First-principles data

* NiPt in I41/amd, (001) surface, 3.8 Å film: PBEsol calculated electronic band gap 0.0 eV; vs experiment: bulk Pt0.5Ni0.5 (alloy, disordered fcc, Fm-3m): band gap 0 eV (a metal, no gap)
* AlSiP3 in Pnma, #62: LDA calculated electronic band gap 0.2 eV
* MgZnGa2Al2O8 in Imm2, #44: GW (G₀W₀@HSE06) calculated electronic band gap 6.4 eV
* Sn2S3Se in C2/m, #12, 2D sheet, 2-layer: PBEsol+D3 calculated electronic band gap 1.0 eV
* AgIn8 in I4/mmm, #139, (100) facet, slab thickness = 4.9 Å: r²SCAN calculated electronic band gap 0.0 eV
* NbV3O8 in Pm: HSE06 (remark: doubtful) calculated electronic band gap 0.5 eV
* Pd2Te3 in P-3m1, (10-10) surface, 7.1 Å film: PBEsol calculated electronic band gap 0.0 eV
* Fe2Ni10AsP in I4/mmm, #139: r2SCAN+SOC calculated electronic band gap 0.0 eV
* CaMg4La5 in P4/mmm, (110) surface, 5.6 Å film: HISS calculated electronic band gap 0.0 eV
* HfNb2Pd15Si3 in Cmmm, #65: HSE06 calculated electronic band gap 0.0 eV
* Hf2ZrC2N in P3m1, #156, (11-20) facet, slab thickness = 4.9 Å: HSE06 calculated electronic band gap 0.0 eV
* Ti3V2C5, (010)-oriented film, approximately 8 Å thick: HSE06 calculated electronic band gap 0.0 eV